Calculated properties

| formula | space group | theory | result |
|---|---|---|---|
| monoclinic CrGdI6 | #5 | r²SCAN+U+rVV10 | ⟨V_Bader⟩(Gd) 18.1 Å^3; ⟨V_Bader⟩(Cr) 11.9 Å^3; ⟨V_Bader⟩(I) 46.8 Å^3 |
| orthorhombic LaAl2CmO6 | #44 | r²SCAN | conduction-band effective mass along b 4.9 m_0; electron m* (∥ a) 6.0 m_0; electron m* (∥ c) 8.5 m_0 |
| thortveitite-type Lu2Si2O7 | - | r²SCAN | hydrostatic bulk modulus 157 GPa |
| tetragonal VTaSr2O6 | #87 | r²SCAN+U | second-order elastic constant C16 -2.6 GPa |